Simulation summary

- NiTaO4 (space group I41md): harmonic phonons (r2SCAN, with PBEsol+U's Born charges) min ω_opt(Γ) (r2SCAN, < 0 if imaginary) 109 cm-1, highest zone-centre mode frequency from r²SCAN, neglecting LO–TO splitting 847 cm-1, r2SCAN minimum phonon frequency ω_min over cell-doubling modes (< 0 if imaginary) 57 cm-1, r2SCAN most negative phonon frequency (0 if no imaginary modes) 0 cm-1, highest phonon frequency calculated with r2SCAN 847 cm-1, first moment of the normalized r2SCAN phonon density of states 374 cm-1